crystal & symmetry & system & method & remark & result \\
\hline
Ga in place of one Si atom in the top plane of the Ru/Si-terminated CsCl-type RuSi(110) surface & - & - & r2SCAN+rVV10 on rescaled rev-vdW-DF2 geometries & the same calculation in rev-vdW-DF2 missed its lab check on pure metals & substitution energy E_sub with GaH3 gas minus 3/2 H2 as the Ga reservoir and solid Si as the Si reservoir -1.61 eV; E_segr from a like site at 4.2 Å depth to this site (negative if exothermic) -0.44 eV \\
Si(100)-(2×1), with one OH and one H on each dimer, and every OH on the same side of the row & - & surface Si atom (bonded to H and 2 Si, and to C of the adsorbate; 1.4 Å below the adsorbate-free surface's top heavy atom) beside reacted 3-hexyne (inserted into a surface Si-Si bond), coverage 0.85 per nm² & r2SCAN ΔSCF on r2SCAN+rVV10 geometries & other products may be lower & Si 2p3/2 core ionization energy (relative to the vacuum level of the surface with no adsorbate, calibrated using one experimental peak) 103.94 eV; XPS chemical shift of Si 2p3/2 from the substrate component 0.37 eV; Si 2p3/2 BE shift from the substrate line (initial-state part only) -0.10 eV; final-state (screening) contribution to the Si 2p3/2 binding energy shift from the substrate line 0.47 eV \\
GaMe3 adsorbed on bare NiSi(010), in the setting Pnma, whose b is the shortest axis & - & coverage 0.89 per nm², intact & r2SCAN+rVV10 & the thin slab distorts; the surface is metastable, as it has a lower form; at best metastable, as a reacted form is lower in r2SCAN+rVV10 & closest bonding distance of adsorbate Ga to surface Ni 2.50 Å; closest bonding distance of adsorbate C to surface Ni 2.10 Å; largest-magnitude change in Ga-C bond length on adsorption (signed) 0.257 Å; largest-magnitude change in C-H bond length on adsorption (signed) 0.011 Å \\
wurtzite gallium(III) nitride & - & Sb_Ga center, charge +2 & r2SCAN & - & Sb displacement from the ideal lattice site 0.02 Å \\
4H-SiC & P63mc & interstitial C, 4H polytype, charge -2, on the C site with 4 Si at 1.89 Å, atom: C with 1 C at 1.47 Å and 4 Si at 1.70 to 2.24 Å, part of the defect & PBEsol ΔSCF on r2SCAN geometries & such values missed their lab check & C 1s binding energy minus its site-averaged value in the defect-free lattice -2.38 eV \\
amorphous Ga2O3 & - & Ga atom (neighbours O at 1.81, 1.86, 1.88 and 1.96 Å; nearest metal Ga at 3.17 Å; 2.65 Å from the defect) at interstitial H (charge +1; as a hydroxyl; nearest metals Ga at 2.3 Å, Ga at 2.6 Å, Ga at 2.7 Å, Ga at 2.8 Å and Ga at 2.9 Å) & LAK ΔSCF on r2SCAN geometries & not checked against measurements; a learned potential made the glass; includes a lasting rearrangement of the glass; without the cell's charged background, about 0.2 eV higher per unit of positive charge & core-electron binding energy shift ΔCEBE of Ga 2p from the Ga mean in the defect-free film 0.70 eV \\
gaseous SiH3(NMe2)⁺ & - & doublet, cation of: (dimethylamino)silane & ωB97X-D3(BJ) & - & Si Hirshfeld charge 0.48 e; partial charge (Hirshfeld) per terminal H on the central Si -0.03 e; sum of Hirshfeld atomic charges in the dimethylamido ligand 0.60 e; Hirshfeld spin density on Si 0.04; Hirshfeld spin population of each monatomic H ligand on the central Si 0.02; Hirshfeld spin on the dimethylamide ligand 0.92 \\
Ru (ruthenium metal) & P6_3/mmc, hexagonal & isolated [10-10] wire in vacuum, 0.47 nm in diameter,, 6 atoms per repeat & PBEsol on rescaled r2SCAN geometries & not checked against measurements & formation energy per atom relative to the parent bulk crystal at 0 K 2.624 eV atom⁻¹; excess energy per unit nominal surface area at 0 K 3.69 J m⁻² \\
reaction Si3H8* + Cl* → SiH3SiH2SiH2* + HCl* on Sc/Si-terminated ScSi(010) (axes c < a < b) & - & - & rev-vdW-DF2 & this method missed its lab check; the program warned about an electronic state; freeing the products takes more than this barrier; only an estimate, as no saddle converged; a reactant or product has no intact minimum & barrier height from the separately adsorbed reactants 2.16 eV \\
NF3 adsorbed on a bare TiSi2 (C54) (001) slab & - & coverage 0.64 per nm², reacted: split into N (on Si and Ti), F (on Si) and 2 × F (on Ti), 3 F-N bonds opened & r2SCAN+rVV10 & not checked against measurements; the thin slab distorts; the surface is metastable, as it has a lower form; other products may be lower & reactive adsorption energy relative to the gas-phase molecule (negative = exothermic) -13.49 eV \\
gaseous Hf(nPr)Cl3 & - & - & PBE0-D3(BJ) & - & permanent dipole moment 1.47 D; orbital energy of the HOMO -7.92 eV; calculated frontier orbital energy gap 6.26 eV; ZPVE 250.7 kJ/mol; S°_298 454 J/(mol K); calculated harmonic wavenumber of the strongest IR absorption band 387 1/cm \\
zincblende Si0.5Ge0.5 & - & V_Ge–V_Si, an ordered alloy, in its lowest form at each charge & HSEsol & the spin is unsure; not checked against measurements & transition level ε(2-/3-) measured from the VBM 0.98 eV; dε(-2/-3)/dP, referenced to the VBM -43 meV/GPa; pressure coefficient of the energy separation from the (-2/-3) level up to the CBM 26 meV/GPa \\
amorphous In-Ga-Zn oxide (In:Ga:Zn = 1:2:1) & - & O atom (neighbours Ga at 1.92 Å (which has 4 O), Ga at 1.94 Å (4 O), In at 2.34 Å (5 O), In at 2.38 Å (6 O); 3.14 Å from the defect) at an O vacancy holding two H (charge +1; as H2; the missing O was bonded to 1 In, 1 Ga and 1 Zn; nearest metals Ga at 2.0 Å, Zn at 2.0 Å, In at 2.9 Å, Ga at 3.1 Å and Ga at 3.2 Å) & LAK on r2SCAN geometries & not checked against measurements; a learned potential made the glass; this form is never the stable one in HSE06 & isotropic hyperfine interaction constant of the ¹⁷O nucleus -31.6 MHz; smallest-magnitude ¹⁷O A-tensor principal component -22.4 MHz; principal ¹⁷O hyperfine coupling constant of intermediate magnitude -22.6 MHz; ¹⁷O hyperfine principal value (largest in magnitude) -49.7 MHz \\
wurtzite-structure AlN containing 8.33 at.% beryllium and 8.33 at.% zirconium relative to total cations & - & stress-free, one quasi-random Al40Be4Zr4N48 cell & HSE06 & the same calculation in r2SCAN+rVV10 missed its lab check & kt² 8.9 % \\
a-In–Ga–Zn–O with cation ratio In:Ga:Zn = 1:1:2 & - & O atom (bonded to 1 In, 1 Ga and 2 Zn at 1.98 to 2.21 Å), defect-free, quenched sample 2 & HSE06 on r2SCAN geometries & such values missed their lab check; a learned potential made the glass & ¹⁷O quadrupole coupling C_Q (eQV_zz/h) 1.84 MHz \\
hydroxylated monoclinic HfO2(001) with 7.6 μ-OH per nm², after adsorbing 0.9 HF/nm² & - & reaction HF(g) → HF(surface, split or whole), 1.05 nm² cell & HSE06//r2SCAN+rVV10 & not checked against measurements & mean differential reaction energy over the range from zero to this coverage -1.32 eV \\